DFT results

formula & space group & case & theory & remark & result & measured \\
\hline
C4 Mo1 Si3(11$\bar{2}$0) slab & #156 & t$_{film}$ = 7.7 Å & rev-vdW-DF2 & - & D(E) averaged from about 0.2 eV below to about 0.2 eV above E$_{F}$ 0.265 states/eV per atom & - \\
In1 Li5 Tl1(11$\bar{2}$0) slab & #160 & t$_{film}$ = 9.1 Å & DFT (LDA) & - & ⟨d$_{NN}$⟩ 2.699 Å; separation of the film's two opposite outermost atomic planes 7.457 Å; shortest interatomic distance 2.554 Å & - \\
Ca1 Mg14 Nb1 & #187 & neutral $\mathrm{Ca_{i}}$ center, 48-atom host supercell & DFT-PBEsol & - & D(E) averaged from about 0.4 eV below to about 0.4 eV above E$_{F}$ 0.592 states/eV per atom & - \\
HfZrCN & R3m & - & DFT (LDA) & - & unit-cell parameter a 3.223 Å; c 15.80 Å & - \\
Ge1 N8 Si5 & #6 & $\mathrm{Al_{Si}}$ center (site 1 of 5), with 20% aluminum & DFT-PBEsol & - & unit-cell parameter a 7.857 Å; unit-cell parameter b 2.960 Å; c 7.777 Å; mean distance between the dopant and its 4 nearest neighbours 1.821 Å; relative change in volume per atom 3.410 % & - \\
Ge5 Si9 & #44 & $\mathrm{P_{Si}}$ center (site 5 of 9), with 5.56% phosphorus & DFT-PBEsol & doubtful & net spin magnetization integrated over the cell 0.071 μB; maximum site-projected spin moment 0.005 μB & - \\
gupeiite (triiron silicide) & - & (110)-oriented surface, t$_{film}$ = 9.9 Å & DFT (LDA) & - & electron work function 5.09 eV & - \\
NaCl-type indium monophosphide(110) slab & - & t$_{film}$ = 3.9 Å & revPBE & - & specific surface energy 0.35 J/m² & InP (F-43m): surface energy 0.86 J/m² ((110) face, fracture surface energy) \\
Ag2 Cu1 In1(11$\bar{2}$0) slab & #156 & t$_{film}$ = 8.9 Å & DFT (r2SCAN) & doubtful: it includes the strain energy of another functional's geometry & specific surface energy 0.59 J/m² & - \\
Hf1 N7 Nb1 Ta1 Zr4 & #8 & - & DFT-PBEsol & - & D(E) averaged from about 0.4 eV below to about 0.4 eV above E$_{F}$ 0.336 states/eV per atom & - \\
C2 Si1 W1(11$\bar{2}$0) slab & #186 & t$_{film}$ = 7.8 Å & DFT (LDA) & doubtful: it includes the strain energy of another functional's geometry & specific surface energy 2.38 J/m² & - \\
Cd1 Hg1 Mg1 Se4 Zn1 & #39 & - & DFT (LDA) & doubtful: it includes the strain energy of another functional's geometry & formation energy per atom -0.62 eV atom⁻¹ & - \\
Ir1 O4 Ti1 & #65 & neutral $\mathrm{H_{i}}$ center, 24-atom host supercell & DFT (r2SCAN) & - & largest displacement magnitude among host-lattice atoms 0.222 Å & - \\
Al2 Ga1 In1 O6 & #146 & - & DFT-PBEsol & - & electron effective mass m* 0.29 m_0 & - \\
N8 Nb5 Ta3 & #6 & $\mathrm{Bi_{Nb}}$ center (site 1 of 5), 1/10 substitution & DFT (r2SCAN) & - & D(E) averaged from about 0.4 eV below to about 0.4 eV above E$_{F}$ 0.203 states/eV per atom & - \\
ScGe2SbSe5 & P3m1 & - & DFT (LDA) & - & calculated largest energy gap near the Fermi level 0.635 eV; calculated ε(lowest unoccupied) − ε(highest occupied) 0.635 eV & - \\
Mo1 S3 Se3 W2 & #8 & atomically thin sheet, 1 layer thick & HSE06@PBE & - & calculated min. direct gap 2.302 eV & - \\
copper monoxide (CuO) & #131 & (101)-oriented surface, t$_{film}$ = 10.3 Å & DFT-PBE & - & ⟨d$_{NN}$⟩ 1.899 Å; separation of the film's two opposite outermost atomic planes 8.764 Å; shortest interatomic distance 1.846 Å & - \\
O6 Pb2 Sc1 Ta1 & #38 & $\mathrm{Bi_{Pb}}$ center, 1/6 substitution & DFT-PBE & doubtful: it includes the strain energy of another functional's geometry & ΔE$_{sub}$ 1.65 eV & - \\
CdI2-type hafnium(IV) selenide & - & - & r2SCAN+rVV10 & - & formation energy per atom -1.55 eV atom⁻¹ & - \\
Nb1 S8 Ta1 W2 & #44 & neutral $\mathrm{Va_{W}}$ center, vs. pure elements, 24 atoms/cell & PBE+D3(BJ) & - & defect formation energy 6.04 eV & - \\
S1 Se1 W1 & #8 & atomically thin sheet, 1 layer thick & DFT-PBE & - & harmonic average of the effective mass of holes over crystal directions 0.458 m_0 & - \\
Heusler TiRu2Al & Fm-3m & (110) surface, 12.8 Å film & DFT (LDA) & - & D(E) averaged from about 0.2 eV below to about 0.2 eV above E$_{F}$ 0.721 states/eV per atom & - \\
S2 Se2 Sn1 Zr1 & #6 & atomically thin sheet, 1 layer thick & DFT (LDA) & - & cleaving energy 0.21 J/m² & - \\